Calculated properties

PET-MAD-S 1.6 (machine-learned potential) predicts that ordered Sn0.5Si0.5O2 in P21/c (at 2 GPa) has an average volume per atom of 9.7 Å³/atom.
GGA-PBE predicts that ordered BaZr0.5Ti0.5O3 in Pmm2 (-2% biaxial strain in the (001) plane) has a conduction-band effective mass of 0.68 mₑ.
GGA-PBE predicts that MgHgSe2 in R3m (+0.8% biaxial strain in the (0001) plane) has a cell parameter a of 4.387 Å, a c of 20.92 Å, a density of 5.470 g/cm^3, a mean NN distance of 2.637 Å, a minimum distance from Se to its nearest neighbors of 2.608 Å and a largest Se–ligand distance in the first coordination shell of 2.714 Å.
GGA-PBEsol gives Co5Pt3Ni2 intermetallic in P4/mmm an average volume per atom of 12.0 Å³/atom.
PET-OMat-S (machine-learned potential) predicts that Li2HgPb intermetallic in P63/mmc has a bulk modulus B_0 of 22 GPa.
PBE0@PBE predicts that an isolated sheet of ordered AlTe0.5Se0.5 (-1% biaxial strain in its plane) (remark: doubtful) has an EA of 3.16 eV.
GGA-PBE predicts that MoCoNi intermetallic in I4mm has a net spin moment of 0.39 Bohr magnetons per atom.
PET-OMat-S (machine-learned potential) predicts that CsPbClI2 in Pmmm has an average volume per atom of 45.7 Å³/atom.
r²SCAN predicts that a sheet of Ge2PBr (-2.4% biaxial strain in its plane) has an EA of 4.29 eV.
LDA predicts that ordered CoGe0.25Si0.75 in R3 (at 16 GPa) has a lowest optical phonon frequency at Γ (imaginary shown as negative) of 200.5 1/cm.
PET-OMat-S (machine-learned potential) predicts that Fe4Co5Pt intermetallic in Cmmm has an average volume per atom of 12.0 Å³/atom.
SevenNet-0+D3(BJ) (machine-learned potential) gives ordered GaP0.625As0.375 in Pm a bulk modulus B_0 of 75 GPa.